{"compound": "La2YRh4Sn3", "space_group": "P-4m2", "method": "r2SCAN", "absorption cross section per unit volume of a small sphere in water from 400 to 700 nm [μm²/μm³]": 15, "absorption cross section per unit volume of a small sphere in water from 700 to 1350 nm [μm²/μm³]": 6.6}
{"compound": "Zr₂Zn₃", "space_group": "No. 63", "method": "r2SCAN", "⟨V_Bader⟩(Zr) [Å3]": 16.8, "⟨V_Bader⟩(Zn) [Å3]": 18.4}
{"compound": "NbAu₄Zn", "space_group": "No. 123", "method": "r2SCAN", "absorption cross section per unit volume of a small sphere in water from 400 to 700 nm [μm²/μm³]": 18, "absorption cross section per unit volume of a small sphere in water from 700 to 1350 nm [μm²/μm³]": 3.2}
{"compound": "Ca₂Pt₃GaGe₄", "space_group": "No. 115", "method": "r2SCAN", "Pt 5d electron count per atom (filled states)": 9.1, "Pt 5d-band center vs. EF (occupied states) [eV]": -3.90, "Ga 4s electron count per atom (filled states)": 1.1, "Ga 4s-band center vs. EF (occupied states) [eV]": -7.04, "Ga 4p electron count per atom (filled states)": 2.3, "Ga 4p-band center vs. EF (occupied states) [eV]": -4.49}
{"compound": "Sc6Si2PSe3", "space_group": "C2/m", "method": "r2SCAN", "reflectivity at 450 nm [%]": 35, "reflectivity at 550 nm [%]": 39, "reflectivity at 633 nm [%]": 43, "reflectivity at 650 nm [%]": 44}
{"compound": "Li₂Ni₃(P₂O₇)₂", "space_group": "No. 14", "method": "r2SCAN+U", "Vzz(Li) [×10²¹ V/m²]": 0.27, "ηQ(Li)": 0.75, "Li NQCC (absolute value) [MHz]": 0.265, "frequency of the uppermost Li NQR line [MHz]": 0.144}
{"compound": "CsTl2Bi", "space_group": "Pmmn", "method": "HSE06", "theoretical band gap Eg [eV]": 0.0}
{"compound": "K₃Ce₂YSe₆", "space_group": "No. 12", "method": "r2SCAN+rVV10", "E above hull [meV per atom]": 4, "atomization energy per atom [eV/atom]": 4.70, "ρ_calc [g/cc]": 4.39}